r2SCAN meta-GGA gives monoclinic TiNaKO$_{3}$ in C2/c a volumetric mass density of 3.07 g/cc, a signed distance to the hull of all other phases (positive above) of -18 meV atom⁻¹ and a cohesive energy E$_{c}$ of 5.20 eV atom⁻¹.
r2SCAN meta-GGA predicts that trigonal TiLi$_{2}$S$_{2}$ in P$\bar{3}$m1 has a volumetric mass density of 2.67 g/cc, a signed distance to the hull of all other phases (positive above) of 145 meV atom⁻¹ and a cohesive energy E$_{c}$ of 4.17 eV atom⁻¹.
r2SCAN+rVV10 predicts that monoclinic ReTaO$_{6}$ in C2/m has a volumetric mass density of 7.40 g/cc and a cohesive energy E$_{c}$ of 6.44 eV atom⁻¹.
r2SCAN meta-GGA predicts that monoclinic PdNiO$_{4}$ in P2/c has a volumetric mass density of 5.71 g/cc, a signed distance to the hull of all other phases (positive above) of 40 meV atom⁻¹ and a cohesive energy E$_{c}$ of 3.99 eV atom⁻¹.
r2SCAN meta-GGA predicts that LiScO2 in I41/amd has a volumetric mass density of 3.44 g/cc and a cohesive energy E$_{c}$ of 6.07 eV atom⁻¹.
r2SCAN meta-GGA predicts that trigonal NbCuF$_{6}$ in P312 has a volumetric mass density of 4.22 g/cc, a signed distance to the hull of all other phases (positive above) of 31 meV atom⁻¹ and a cohesive energy E$_{c}$ of 4.77 eV atom⁻¹.
r2SCAN+rVV10 predicts that monoclinic IrPtCl$_{7}$F in C2 (spin-restricted) has a volumetric mass density of 4.67 g/cc and a cohesive energy E$_{c}$ of 3.12 eV atom⁻¹.
r2SCAN meta-GGA gives FeSi-type GaPt a volumetric mass density of 14.76 g/cc, a signed distance to the hull of all other phases (positive above) of 35 meV atom⁻¹, a cohesive energy E$_{c}$ of 4.92 eV atom⁻¹ and a D(E$_{F}$) of 0.22 per eV per atom.